DFT results

compound, space group, system, functional, remark, result
"m-HfO2 (010) slab in vacuum (P21/c, 3 cation layers)", -, adsorbate-free, r²SCAN+rVV10, not checked against measurements; it may have no barrier to the lower form; only metastable, "layer-averaged cation Bader charge (cation layer 1 from the surface, mean of top and bottom) 2.58 e; layer-averaged cation Bader charge (cation layer 2 from the surface, mean of top and bottom) 2.65 e"
H-terminated Si(111) with one H per top-layer Si atom, -, "etch step (*Si)GeHF2 → *SiF + GeHF(g) (GeHF leaving), surface area of 1.15 nm² per cell", r²SCAN+rVV10, -, new Si–F bond length in the product 1.62 angstrom
bare TiSi2(001) in the C54 phase, -, "reaction [C5H7O2]* + Ru(tmm)(CO)3 → [C5H7O2]Ru(tmm)(CO)2* + CO (Ru(tmm)(CO)3 = tricarbonyl(trimethylenemethane)ruthenium) at a full inhibitor layer of acetylacetone (enol) (bound by Hacac → C5H7O2* + H*; 2.6 per nm²), less one molecule per cell,, A = 1.57 nm² per cell", rev-vdW-DF2//r²SCAN+rVV10, not checked against measurements; the slab has a lower form; the top may be a constrained point on the way into the layer, E_TS − E(separated reactants) 0.37 eV
"Zr(NMe2)4 adsorbed on Si0.5Ge0.5(100)-(2×1), with one H on each dimer atom", -, "coverage 0.82 per nm², intact", HSE06-D3//r²SCAN+rVV10, not checked against measurements; one random arrangement of the alloy, "electronic adsorption energy ΔE_ads, exothermic negative -0.84 eV"
amorphous In-Ga-Zn oxide (In:Ga:Zn = 2:1:2), -, "O atom (neighbours Zn at 1.91 Å (which has 4 O), In at 2.14 Å (5 O), In at 2.21 Å (6 O), Zn at 2.24 Å (5 O)), defect-free, quenched sample 2", LAK ΔSCF on r²SCAN geometries, not checked against measurements; a learned potential made the glass, XPS chemical shift ΔE_b of the O 1s level relative to its mean in the defect-free film -0.45 eV
"SiCl4 adsorbed on chlorinated rutile TiO2(110), with 2.6 terminal Cl and 2.6 bridging Cl per nm²", -, "coverage 0.87 per nm², intact", RPBE-D3//r²SCAN+rVV10, not checked against measurements; depends on the slab's thickness, "electronic adsorption energy ΔE_ads, exothermic negative -0.46 eV"
cubic GaAs, -, "point defect N_As, lowest-energy configuration for each charge state", HSE, -, "relaxation volume of the defect with charge 0 -30.4 Å^3; rate of change of formation energy with (001) in-plane biaxial tensile strain at charge 0 157 meV/%; strain derivative of the defect formation energy under uniaxial tension along [110], charge state 0 77 meV/%"
wurtzite GaN, P63mc, "F_N–F_i complex, charge +1, atom: F with 2 Ga at 1.92 to 1.93 Å and 1 F at 2.13 Å, part of the defect", HSE06 ΔSCF on r²SCAN geometries, "such values missed their lab check, which had only other elements", F 1s core-level shift with respect to F_N in the +2 charge state -1.49 eV
clean (110) surface of tungsten, -, "reaction Hf(OiPr)4 → C12H27HfO4* + H* (by C-H scission; Hf(OiPr)4 = tetraisopropoxohafnium) at a full inhibitor layer of bis(dimethylamino)dimethylsilane (bound by SiMe2(NMe2)2 → SiC4H12N* + C2H6N*; 1.3 per nm²), A = 1.48 nm² per cell", optB88-vdW//r²SCAN+rVV10, "not checked against measurements; the inhibitors move aside, over an unknown barrier", adsorbed-product state energy with respect to the isolated reactants -0.61 eV
alpha-Al2O3, R-3c, "Sc on Al's site, neutral, averaged over directions", HSE06 (partly with r²SCAN force constants) + T-matrix and Boltzmann transport, the same calculation in r2SCAN missed its lab check, critical defect concentration for a 10% drop in κ_L at room temperature 8.5e+19 per cm³
amorphous In-Ga-Zn oxide (In:Ga:Zn = 1:2:1), -, "O atom (bonded to 1 Ga and 3 Zn; 3.62 Å from the defect) at an O vacancy holding one H (charge +1; as H on metal; the missing O was bonded to 1 In, 1 Ga and 1 Zn; nearest metals Ga at 1.8 Å, In at 2.1 Å, Zn at 2.5 Å, Ga at 2.8 Å and Zn at 3.4 Å)", r²SCAN, "not checked against measurements; a learned potential made the glass; without the cell's charged background, about 0.2 eV higher per unit of positive charge; with the core hole its sign may differ", "O 1s BE shift (initial state only) vs. mean O BE of the defect-free film 0.52 eV; initial-state contribution to the O 1s binding energy shift, referenced to the same atom with no defect present 0.19 eV"
the reaction HCO* → CO* + H* on Mo(111), -, -, optB88-vdW//rev-vdW-DF2, not checked against measurements, ΔE of reaction with adsorbates at infinite separation -0.56 eV